Relaxed structures from a DFT study of SiH2I2 adsorbed on Si-terminated Mo3Si(110) precovered with 3.0 CO per nm²

They can include metastable forms and reference structures, such as a clean host or a free molecule. Learned potentials proposed many of the starting structures, and made any amorphous part.

A slab (C4H2I2Mo48O4Si25), relaxed in rev-vdW-DF2 with the first 32 atoms held:
85
Lattice="11.9807 0 0 -3.9936 11.2955 0 0 0 27.5" pbc="T T F"
Si 5.99 0 6
Si 9.984 1.412 6
Si 1.997 2.824 6
Si 5.99 4.236 6
Si -1.997 5.648 6
Si 1.997 7.06 6
Si 5.99 8.472 6
Si -1.997 9.884 6
Mo 0.499 0.706 6.865
Mo 3.494 0.706 6.865
Mo -0.499 3.53 6.865
Mo 8.486 3.53 6.865
Mo 4.493 6.354 6.865
Mo 7.488 6.354 6.865
Mo 0.499 9.178 6.865
Mo 3.494 9.178 6.865
Mo 7.987 0.706 7.729
Mo 5.99 2.118 7.729
Mo 3.994 3.53 7.729
Mo 1.997 4.942 7.729
Mo 0 6.354 7.729
Mo -1.997 7.766 7.729
Mo 7.987 9.178 7.729
Mo 5.99 10.589 7.729
Mo 1.498 2.118 8.594
Mo 10.483 2.118 8.594
Mo 6.489 4.942 8.594
Mo 9.485 4.942 8.594
Mo 2.496 7.766 8.594
Mo 5.491 7.766 8.594
Mo -1.498 10.589 8.594
Mo 1.498 10.589 8.594
Si 3.985 1.407 9.433
Si 7.989 2.827 9.424
Si -0.003 4.24 9.429
Si 3.979 5.651 9.429
Si 7.989 7.058 9.436
Si 0 8.478 9.44
Si 4.003 9.877 9.426
Si -3.985 11.288 9.437
Mo 9.462 0.598 10.3
Mo 6.579 0.773 10.311
Mo 5.392 3.466 10.311
Mo 2.508 3.634 10.317
Mo 1.438 6.291 10.323
Mo -1.443 6.427 10.319
Mo -2.541 9.101 10.323
Mo 6.561 9.242 10.332
Mo -0.003 2.104 11.146
Mo 9.977 3.527 11.129
Mo 7.969 4.927 11.143
Mo 5.978 6.332 11.134
Mo 2.013 9.199 11.149
Mo 1.997 0.709 11.166
Mo 3.996 7.777 11.153
Mo 0.016 10.604 11.158
Mo 4.437 2.022 12.074
Mo 7.545 2.207 12.07
Mo 0.391 4.8 12.242
Mo -0.389 7.921 12.246
Mo 4.451 10.485 12.234
Mo 3.585 5.08 12.263
Mo 8.399 7.614 12.252
Mo 7.539 10.697 12.263
Si 9.932 1.425 12.642
Si -1.954 5.698 12.649
Si 6.053 0.075 12.695
Si 2.066 2.891 12.674
Si 5.95 4.16 12.681
Si 1.957 7.002 12.664
Si 6.023 8.45 12.673
Si -2.061 9.82 12.674
H 4.215 10.666 14.022
H 7.58 10.576 14.111
C 0.421 4.78 14.267
C 3.661 4.998 14.287
C 8.592 7.546 14.26
C -0.286 7.94 14.267
Si 5.904 10.619 14.316
O 0.425 4.759 15.422
O 3.711 4.983 15.441
O 8.708 7.482 15.409
O -0.213 7.981 15.42
I 9.893 1.433 15.772
I 5.647 8.836 16.06

A slab (C4H2I2Mo48O4Si25), relaxed in rev-vdW-DF2 with the first 32 atoms held:
85
Lattice="11.9807 0 0 -3.9936 11.2955 0 0 0 27.5" pbc="T T F"
Si 5.99 0 6
Si 9.984 1.412 6
Si 1.997 2.824 6
Si 5.99 4.236 6
Si -1.997 5.648 6
Si 1.997 7.06 6
Si 5.99 8.472 6
Si -1.997 9.884 6
Mo 0.499 0.706 6.865
Mo 3.494 0.706 6.865
Mo -0.499 3.53 6.865
Mo 8.486 3.53 6.865
Mo 4.493 6.354 6.865
Mo 7.488 6.354 6.865
Mo 0.499 9.178 6.865
Mo 3.494 9.178 6.865
Mo 7.987 0.706 7.729
Mo 5.99 2.118 7.729
Mo 3.994 3.53 7.729
Mo 1.997 4.942 7.729
Mo 0 6.354 7.729
Mo -1.997 7.766 7.729
Mo 7.987 9.178 7.729
Mo 5.99 10.589 7.729
Mo 1.498 2.118 8.594
Mo 10.483 2.118 8.594
Mo 6.489 4.942 8.594
Mo 9.485 4.942 8.594
Mo 2.496 7.766 8.594
Mo 5.491 7.766 8.594
Mo -1.498 10.589 8.594
Mo 1.498 10.589 8.594
Si 0.001 -0.001 9.429
Si 4.001 1.408 9.437
Si 7.984 2.829 9.428
Si -0.004 4.234 9.426
Si 3.995 5.646 9.434
Si 7.982 7.07 9.428
Si 0.007 8.473 9.431
Si 3.992 9.886 9.436
Mo 9.393 0.65 10.313
Mo 6.538 0.781 10.322
Mo 5.447 3.447 10.332
Mo 2.584 3.588 10.302
Mo 1.441 6.275 10.319
Mo -1.477 6.463 10.308
Mo -2.518 9.085 10.318
Mo 6.544 9.257 10.323
Mo 2.01 0.701 11.149
Mo -0.011 2.111 11.124
Mo 9.984 3.545 11.138
Mo 7.997 4.962 11.138
Mo 5.981 6.352 11.149
Mo 3.987 7.761 11.152
Mo 1.998 9.178 11.16
Mo 0.009 10.591 11.164
Mo 0.417 4.827 12.033
Mo 7.576 10.707 12.036
Mo 7.599 2.268 12.232
Mo 4.408 2.037 12.262
Mo 3.556 5.015 12.254
Mo 8.386 7.65 12.266
Mo -0.388 7.881 12.264
Mo 4.406 10.455 12.274
Si 1.961 2.862 12.638
Si 6.038 0.088 12.683
Si 9.957 1.323 12.658
Si 6.005 4.221 12.671
Si -1.932 5.724 12.667
Si 1.976 6.987 12.683
Si 6.019 8.513 12.673
Si -2.058 9.815 12.681
H 3.302 5.163 14.039
H 4.541 2.028 14.109
C 7.775 2.155 14.241
Si 3.927 3.587 14.324
C 8.361 7.711 14.292
C -0.374 7.803 14.29
C 4.532 10.409 14.296
O 7.903 2.096 15.389
O 8.341 7.715 15.447
O -0.359 7.784 15.445
O 4.572 10.363 15.45
I 1.939 2.88 15.776
I 5.519 4.424 16.07

A slab (C4H2I2Mo48O4Si25), relaxed in rev-vdW-DF2 with the first 32 atoms held:
85
Lattice="11.9807 0 0 -3.9936 11.2955 0 0 0 27.5" pbc="T T F"
Si 5.99 0 6
Si 9.984 1.412 6
Si 1.997 2.824 6
Si 5.99 4.236 6
Si -1.997 5.648 6
Si 1.997 7.06 6
Si 5.99 8.472 6
Si -1.997 9.884 6
Mo 0.499 0.706 6.865
Mo 3.494 0.706 6.865
Mo -0.499 3.53 6.865
Mo 8.486 3.53 6.865
Mo 4.493 6.354 6.865
Mo 7.488 6.354 6.865
Mo 0.499 9.178 6.865
Mo 3.494 9.178 6.865
Mo 7.987 0.706 7.729
Mo 5.99 2.118 7.729
Mo 3.994 3.53 7.729
Mo 1.997 4.942 7.729
Mo 0 6.354 7.729
Mo -1.997 7.766 7.729
Mo 7.987 9.178 7.729
Mo 5.99 10.589 7.729
Mo 1.498 2.118 8.594
Mo 10.483 2.118 8.594
Mo 6.489 4.942 8.594
Mo 9.485 4.942 8.594
Mo 2.496 7.766 8.594
Mo 5.491 7.766 8.594
Mo -1.498 10.589 8.594
Mo 1.498 10.589 8.594
Si 4 1.408 9.431
Si 7.995 2.824 9.428
Si -0.008 4.235 9.428
Si 3.988 5.652 9.431
Si 7.981 7.067 9.429
Si -0.001 8.474 9.438
Si 3.995 9.881 9.438
Si -3.987 11.289 9.429
Mo 9.47 0.594 10.313
Mo 6.552 0.781 10.32
Mo 5.412 3.464 10.307
Mo 2.575 3.595 10.307
Mo 1.435 6.279 10.32
Mo -1.482 6.465 10.313
Mo -2.551 9.113 10.325
Mo 6.545 9.242 10.325
Mo 2.015 0.713 11.149
Mo 0 2.111 11.13
Mo 9.984 3.53 11.142
Mo 7.987 4.948 11.13
Mo 5.972 6.347 11.149
Mo 3.984 7.759 11.164
Mo 1.997 9.178 11.159
Mo 0.01 10.597 11.164
Mo 7.569 2.233 12.036
Mo 0.418 4.826 12.035
Mo 8.375 7.622 12.238
Mo 7.599 10.733 12.238
Mo 4.422 2.044 12.253
Mo 3.566 5.015 12.253
Mo -0.399 7.88 12.28
Mo 4.393 10.475 12.28
Si 6.019 0.074 12.688
Si 9.919 1.348 12.661
Si 1.975 2.869 12.652
Si 6.012 4.19 12.652
Si -1.932 5.712 12.661
Si 1.969 6.985 12.688
Si 6.025 8.541 12.672
Si -2.031 9.814 12.672
H 4.561 1.953 14.078
H 3.426 5.107 14.078
Si 3.993 3.53 14.323
C 8.379 7.593 14.263
C -0.379 7.748 14.302
C 4.375 10.607 14.302
C 7.596 10.762 14.263
O 8.374 7.559 15.418
O 7.601 10.797 15.418
O -0.364 7.701 15.456
O 4.36 10.652 15.456
I 2.126 2.903 15.916
I 5.862 4.158 15.915

A slab (C4H2I2Mo48O4Si25), relaxed in rev-vdW-DF2 with the first 32 atoms held:
85
Lattice="11.9807 0 0 -3.9936 11.2955 0 0 0 27.5" pbc="T T F"
Si 5.99 0 6
Si 9.984 1.412 6
Si 1.997 2.824 6
Si 5.99 4.236 6
Si -1.997 5.648 6
Si 1.997 7.06 6
Si 5.99 8.472 6
Si -1.997 9.884 6
Mo 0.499 0.706 6.865
Mo 3.494 0.706 6.865
Mo -0.499 3.53 6.865
Mo 8.486 3.53 6.865
Mo 4.493 6.354 6.865
Mo 7.488 6.354 6.865
Mo 0.499 9.178 6.865
Mo 3.494 9.178 6.865
Mo 7.987 0.706 7.729
Mo 5.99 2.118 7.729
Mo 3.994 3.53 7.729
Mo 1.997 4.942 7.729
Mo 0 6.354 7.729
Mo -1.997 7.766 7.729
Mo 7.987 9.178 7.729
Mo 5.99 10.589 7.729
Mo 1.498 2.118 8.594
Mo 10.483 2.118 8.594
Mo 6.489 4.942 8.594
Mo 9.485 4.942 8.594
Mo 2.496 7.766 8.594
Mo 5.491 7.766 8.594
Mo -1.498 10.589 8.594
Mo 1.498 10.589 8.594
Si 11.975 0.005 9.437
Si 3.988 1.402 9.424
Si 7.994 2.82 9.437
Si 0.006 4.244 9.449
Si 3.994 5.638 9.438
Si 7.98 7.051 9.424
Si -0.009 8.469 9.438
Si 3.989 9.877 9.439
Mo 9.429 0.627 10.323
Mo 6.512 0.797 10.314
Mo 5.458 3.432 10.299
Mo 2.593 3.581 10.317
Mo -1.482 6.462 10.317
Mo -2.577 9.114 10.299
Mo 6.568 9.23 10.314
Mo 1.449 6.285 10.357
Mo 1.989 0.711 11.146
Mo 7.995 4.936 11.146
Mo 5.983 6.334 11.129
Mo 3.987 7.753 11.143
Mo 1.987 9.168 11.143
Mo -0.016 10.576 11.129
Mo 0.006 2.12 11.152
Mo 9.984 3.536 11.152
Mo 4.398 10.455 12.038
Mo 0.427 4.839 12.059
Mo 4.388 1.961 12.221
Mo 3.641 5.07 12.151
Mo 8.373 7.615 12.221
Mo -0.427 7.947 12.151
Mo 7.589 2.213 12.28
Mo 7.544 10.716 12.28
Si 5.974 4.133 12.634
Si -2.088 9.834 12.634
Si 6.047 0.044 12.664
Si 9.956 1.372 12.673
Si 2.034 2.922 12.686
Si -1.917 5.715 12.686
Si 6.013 8.54 12.664
Si 1.975 7.029 12.802
C 4.342 1.86 14.242
C 8.293 7.539 14.242
C 7.594 2.066 14.3
C 7.402 10.673 14.3
I 4.215 5.441 14.962
I -0.269 8.611 14.962
Si 2.053 7.139 15.165
O 4.301 1.767 15.393
O 8.22 7.47 15.393
O 7.596 2.019 15.455
O 7.356 10.66 15.454
H 1.329 6.116 15.97
H 2.771 8.155 15.991

A slab (C4H2I2Mo48O4Si25), relaxed in rev-vdW-DF2 with the first 32 atoms held:
85
Lattice="11.9807 0 0 -3.9936 11.2955 0 0 0 27.5" pbc="T T F"
Si 5.99 0 6
Si 9.984 1.412 6
Si 1.997 2.824 6
Si 5.99 4.236 6
Si -1.997 5.648 6
Si 1.997 7.06 6
Si 5.99 8.472 6
Si -1.997 9.884 6
Mo 0.499 0.706 6.865
Mo 3.494 0.706 6.865
Mo -0.499 3.53 6.865
Mo 8.486 3.53 6.865
Mo 4.493 6.354 6.865
Mo 7.488 6.354 6.865
Mo 0.499 9.178 6.865
Mo 3.494 9.178 6.865
Mo 7.987 0.706 7.729
Mo 5.99 2.118 7.729
Mo 3.994 3.53 7.729
Mo 1.997 4.942 7.729
Mo 0 6.354 7.729
Mo -1.997 7.766 7.729
Mo 7.987 9.178 7.729
Mo 5.99 10.589 7.729
Mo 1.498 2.118 8.594
Mo 10.483 2.118 8.594
Mo 6.489 4.942 8.594
Mo 9.485 4.942 8.594
Mo 2.496 7.766 8.594
Mo 5.491 7.766 8.594
Mo -1.498 10.589 8.594
Mo 1.498 10.589 8.594
Si 0.002 0.015 9.425
Si 3.998 1.405 9.434
Si 7.987 2.835 9.436
Si 0.004 4.226 9.429
Si 4.005 5.642 9.432
Si 7.98 7.067 9.436
Si 0.009 8.478 9.423
Si 3.987 9.891 9.437
Mo 9.391 0.661 10.317
Mo 6.535 0.784 10.318
Mo 5.453 3.458 10.325
Mo 2.597 3.58 10.312
Mo 1.473 6.242 10.315
Mo -1.45 6.456 10.306
Mo -2.568 9.082 10.328
Mo 6.528 9.279 10.309
Mo 1.99 0.692 11.141
Mo 9.993 3.554 11.143
Mo 3.991 7.76 11.138
Mo -0.012 10.567 11.143
Mo 0.001 2.127 11.154
Mo 8.007 4.975 11.159
Mo 6.006 6.371 11.163
Mo 1.993 9.158 11.155
Mo 7.561 10.71 12.038
Mo 0.445 4.861 12.075
Mo -0.437 7.835 12.079
Mo 4.388 1.96 12.23
Mo 7.579 2.252 12.249
Mo 8.417 7.694 12.247
Mo 3.601 5.072 12.268
Mo 4.404 10.461 12.269
Si 6.019 8.536 12.647
Si 6.034 0.05 12.658
Si 9.944 1.345 12.672
Si 2.041 2.911 12.659
Si 5.958 4.177 12.67
Si -1.929 5.72 12.669
Si 1.949 6.999 12.686
Si -2.042 9.82 12.682
C 4.335 1.949 14.251
C 7.52 2.112 14.252
C 3.522 5.088 14.285
C 4.566 10.408 14.284
H 7.115 4.775 15.094
I 8.237 7.789 15.259
O 4.291 1.928 15.407
O 7.477 2.031 15.41
O 3.508 5.113 15.444
O 4.635 10.361 15.439
I 10.246 4.35 16.011
Si 8.046 5.425 16.056
H 7.54 5.48 17.452

A slab (C4Mo48O4Si24), relaxed in rev-vdW-DF2 with the first 32 atoms held:
80
Lattice="11.9807 0 0 -3.9936 11.2955 0 0 0 27.5" pbc="T T F"
Si 5.99 0 6
Si 9.984 1.412 6
Si 1.997 2.824 6
Si 5.99 4.236 6
Si -1.997 5.648 6
Si 1.997 7.06 6
Si 5.99 8.472 6
Si -1.997 9.884 6
Mo 0.499 0.706 6.865
Mo 3.494 0.706 6.865
Mo -0.499 3.53 6.865
Mo 8.486 3.53 6.865
Mo 4.493 6.354 6.865
Mo 7.488 6.354 6.865
Mo 0.499 9.178 6.865
Mo 3.494 9.178 6.865
Mo 7.987 0.706 7.729
Mo 5.99 2.118 7.729
Mo 3.994 3.53 7.729
Mo 1.997 4.942 7.729
Mo 0 6.354 7.729
Mo -1.997 7.766 7.729
Mo 7.987 9.178 7.729
Mo 5.99 10.589 7.729
Mo 1.498 2.118 8.594
Mo 10.483 2.118 8.594
Mo 6.489 4.942 8.594
Mo 9.485 4.942 8.594
Mo 2.496 7.766 8.594
Mo 5.491 7.766 8.594
Mo -1.498 10.589 8.594
Mo 1.498 10.589 8.594
Si 0.009 0.001 9.438
Si 3.996 1.4 9.425
Si 8.001 2.825 9.429
Si -0.014 4.235 9.428
Si 3.991 5.66 9.425
Si 7.978 7.058 9.438
Si -0.007 8.479 9.437
Si 4.001 9.876 9.437
Mo 9.471 0.598 10.313
Mo 6.584 0.768 10.317
Mo 5.426 3.437 10.313
Mo 2.561 3.623 10.312
Mo 1.403 6.292 10.317
Mo -1.484 6.462 10.313
Mo -2.553 9.114 10.32
Mo 6.547 9.241 10.32
Mo 0.017 2.134 11.148
Mo 7.97 4.926 11.149
Mo 1.997 9.178 11.149
Mo 2.02 0.733 11.151
Mo 9.984 3.53 11.157
Mo 5.967 6.327 11.151
Mo 3.977 7.75 11.16
Mo 0.016 10.605 11.16
Mo 4.461 2.059 12.116
Mo 7.557 2.207 12.069
Mo 0.43 4.853 12.069
Mo 3.526 5 12.116
Mo 8.376 7.623 12.236
Mo 7.598 10.733 12.237
Mo -0.409 7.902 12.266
Mo 4.402 10.453 12.266
Si 6.031 0.07 12.685
Si 9.923 1.342 12.662
Si 2.046 2.892 12.688
Si 5.941 4.167 12.688
Si -1.936 5.718 12.662
Si 1.956 6.99 12.685
Si 6.029 8.53 12.661
Si -2.035 9.826 12.661
C 8.362 7.609 14.26
C -0.376 7.814 14.29
C 4.368 10.541 14.29
C 7.611 10.746 14.26
O 8.346 7.587 15.415
O -0.353 7.791 15.445
O 4.346 10.563 15.445
O 7.625 10.767 15.415
